First-principles data

amorphous phase of InGaZnO4 (3 K/ps quench), In atom (bonded to 6 O; to 5 O without the defect; 3.53 Å from the defect) at an O vacancy holding one H (charge +1; as H on metal; the missing O was bonded to 2 In, 1 Ga and 1 Zn; nearest metals In at 2.1 Å, Zn at 2.2 Å, Ga at 2.2 Å, In at 2.8 Å and Ga at 3.3 Å) by r²SCAN (remark: not checked against measurements; a learned potential made the glass; includes a lasting rearrangement of the glass; without the cell's charged background, about 0.2 eV higher per unit of positive charge; with the core hole its sign may differ) → In 1s binding energy shift without final-state effects, relative to the In average in the defect-free film -0.29 eV, initial-state In 1s core-level binding energy shift relative to the same atom in the defect-free structure -0.05 eV
H-covered AlN(0001)-2×2 with N adatoms, neutral In atom on Al's site, 1.00 nm² surface cell by r²SCAN+rVV10 (remark: this method missed its lab check) → segregation energy from the fifth atomic layer to the top atomic layer (a covered site) (negative if favourable) -0.68 eV, segregation energy from the fifth atomic layer to the top atomic layer (a site that bears an adatom) (negative if favourable) -1.05 eV, segregation energy from the fifth atomic layer to the third atomic layer (negative if favourable) -1.08 eV
orthorhombic La3Pt4Zn4 (space group #71), relaxed using the r2SCAN functional, a the shortest axis and c the longest by r²SCAN + SOC → ballistic conductance per unit area across the (111) plane 0.424 ×10¹⁵ S/m²
shorted BaTiO3 FeCAP (P4mm phase, (001) orientation) with RuO2-terminated SrRuO3(001) on both sides, thickness 17 cation planes, terminated by BaO, in-plane biaxial strain -3%, SrRuO3 in the cubic perovskite structure strained to match the ferroelectric, abrupt junctions, single-domain state, plane 1 at the interface that P points away from by r²SCAN+rVV10 (remark: not checked against measurements) → polar cation–anion off-centring along the film normal in cation layer 7 0.18 Å, polar cation–anion off-centring along the film normal in cation layer 8 0.19 Å, polar cation–anion off-centring along the film normal in cation layer 9 0.18 Å, polar cation–anion off-centring along the film normal in cation layer 10 0.19 Å, polar cation–anion off-centring along the film normal in cation layer 11 0.18 Å, polar cation–anion off-centring along the film normal in cation layer 12 0.19 Å
aqueous conversion of [Fe(NO3)(H2O)5]⁺ (octahedral, quintet, ligand bound by 1 O) to [Fe(NO3)(H2O)4]⁺ (octahedral, quintet, ligand bound by 2 O), balanced by liquid water; ligand, in any protonation state: nitrate by r²SCAN-D4/SMD//B3LYP-D4 with no outer waters (remark: not checked against measurements) → standard Gibbs energy difference (products − reactants) at 25 °C 8.4 kJ/mol
W/h-BN free-standing monolayer with a pentagon-heptagon grain boundary, tilt angle 21.8°, homoelemental B-B bonds (one W atom), saddle-point geometry for through-sheet diffusion by r²SCAN+rVV10 → sheet distortion energy (E_dist) 6.57 eV
aqueous scission of the silicon–oxygen bond in SiF3-OSi(OSiH3)3 (a molecular model for SiO2) by HF in the presence of H3O⁺, 1 M pre-complexed etchant, +3 explicit H2O, associative route by LC-ωPBE-D3(BJ)/SMD//B3LYP-D4 (remark: this method missed its lab check) → Gibbs free energy change at 25 °C on going from the separated reactants to transition state 4 (breaking of the Si-O bond) 52.1 kJ/mol, relative Gibbs energy of the post-reaction complex (25 °C, separated reactants as zero) 35.2 kJ/mol
hydroxylated monoclinic HfO2(-111), with 2.3 terminal OH and 2.3 bridging OH per nm², reaction O-H* + Si(nPr)(OMe)3 → O-Si(nPr)(OMe)2* + MeOH (first ligand exchange), 1.31 nm² cell by r²SCAN+rVV10 (remark: this method missed its lab check on barriers; a lower path may exist) → ΔE‡ (from the adsorbed state) 0.70 eV, ETS relative to separated reactants -1.49 eV, barrier for the back reaction of the adsorbed products 1.40 eV, overall kinetic barrier for reaction and desorption (largest cumulative climb between any state and a later one) 1.22 eV
Ru(Me-amd)(CO)2 adsorbed on Ru/Si-terminated CsCl-type RuSi(110), Me-amd: N,N'-dimethylacetamidinate by rev-vdW-DF2 → nearest surface Si distance from adsorbate Ru 2.31 Å, nearest-neighbour distance from adsorbate Ru to surface Ru 2.81 Å, nearest surface Ru distance from adsorbate N 2.15 Å, nearest surface Ru distance from adsorbate C 2.12 Å, maximum C–N bond distance in the adsorbate 1.49 Å, intra-adsorbate C–C bond length 1.51 Å
asymmetric 33.6° grain boundary (-2 -13 5)/(-3 -3 2) (Σ33) in bcc Mo by RPBE (remark: not checked against measurements) → grain boundary energy 1.85 J/m²
argutite (GeO2), defect pair of a hydrogen interstitial defect and a nitrogen-for-oxygen substitution, charge +1, spin 1/2, about Cs symmetry, nucleus: O with 3 Ge at 1.88 to 1.91 Å, 2.68 Å from the atom with the most spin, mean of 2 alike by HSE06 → isotropic ¹⁷O hyperfine constant A_iso -1.65 MHz, ¹⁷O dipolar hyperfine coupling T (A∥ = a_iso + 2T) -2.49 MHz, ¹⁷O NQCC 7.73 MHz, nuclear quadrupole coupling asymmetry η 0.09, Voronoi atomic spin population ρ 0.011 electrons, net p-electron spin within the atom's projector augmented-wave sphere 0.009 electrons
an adatom of Au on free-standing monolayer MoS2 (2H) under 4% biaxial tension by r²SCAN+rVV10 (remark: such values missed their lab check) → (+1/0) thermodynamic transition level above the valence band edge 0.22 eV, (+1/0) thermodynamic transition level below the conduction band edge 0.66 eV, (+1/0) charge transition level relative to the vacuum level -5.68 eV